Calculated properties

Task: estimate the r2SCAN+rVV10 result for a gallium-on-cadmium substitution (Ga$_{Cd}$) in CdPb$_3$S$_2$Te$_2$ (space group Pm) (1 of 4 replaced).
Answer: theoretical largest gap near E$_F$ 0.218 eV and theoretical occupied-unoccupied gap 0.000 eV

Task: estimate the GW (G0W0 from r2SCAN) result for BaLi$_2$SiSSe$_3$ (space group Cm).
Answer: theoretical largest gap near E$_F$ 3.489 eV and theoretical occupied-unoccupied gap 3.489 eV

Task: estimate the BEEF-vdW result for the (110) surface plane of cubic AlNaCs$_2$F$_6$ (space group Fm$\bar{3}$m) (6.1 Å thick).
Answer: E$_{vac}$ − E$_{VBM}$ 7.05 eV

Q: What does GGA-PBEsol give for the (110) surface plane of MoW$_2$Ge$_2$Si$_4$ (space group I4mm) (9.1 Å thick)?
A: The surface energy γ is 2.29 J m⁻².

Q: What does TM give for the (11$\bar{2}$0) surface plane of In$_4$HgAs$_4$Se (space group R3m) (8.6 Å thick)?
A: The EA is 4.08 eV.

Task: estimate the GGA-PBEsol result for IrPtRu4W2 (space group Amm2, #38).
Answer: enthalpy of formation -0.25 eV atom⁻¹

Task: estimate the SevenNet-0 (machine-learned potential) result for Al$_3$Au$_4$ (space group Fmmm).
Answer: cell volume per atom 17.1 Å3/atom

Task: estimate the GGA-PBEsol result for Co14AgRh (space group Cm).
Answer: enthalpy of formation 0.12 eV atom⁻¹